Computed values

## SiH3CH3* decomposition to SiH2CH3* + H* over Co/Si-terminated CoSi(100) with 13.7 atoms/nm² of predeposited silicon, in-plane cell area 1.17 nm²
rev-vdW-DF2 results
silicon-hydrogen distance in the activated complex (bond being broken): 1.68 angstrom
magnitude of the TS imaginary frequency with the slab atoms held fixed: 331 cm^-1
q_ads(TS), net Bader charge: -0.15 e
ZPE(TS) − ZPE(reactant state): -0.08 eV